Calculated properties

Compound	Case	Functional	Remark	²⁹Si isotropic hyperfine coupling constant [MHz]	Anisotropic ²⁹Si hyperfine constant b (A∥ = a + 2b) [MHz]
diamond cubic silicon	zinc at an interstitial site, charge +1, spin 1/2, about Td symmetry, nucleus: Si with 4 Si at 2.35 to 2.36 Å, 9.73 Å from the atom with the most spin, mean of 12 alike	DD-PBE0 on HSE06 geometries	probably depends on the cell's size; the isotropic part lacks core polarization	-2.82	-0.30
4H-silicon carbide	titanium at the silicon position, 4H polytype, charge -1, spin 1/2, on the quasi-cubic site of Si, about C1 symmetry, nucleus: Si with 4 C at 1.83 to 1.90 Å, 3.13 Å from the atom with the most spin	DFT-HSE06	not fully relaxed; sensitive to the k-mesh; rough, as it's sensitive to the k-mesh; the isotropic part lacks core polarization	-32.2	-1.34
beta-silicon nitride	complex formed by carbon at the silicon position and phosphorus at the silicon position, charge 0, spin 1/2, about C1 symmetry, nucleus: Si with 4 N at 1.72 to 1.74 Å, 2.52 Å from the atom with the most spin	PBEsol on HSE06 geometries	the isotropic part lacks core polarization	-74.7	-3.82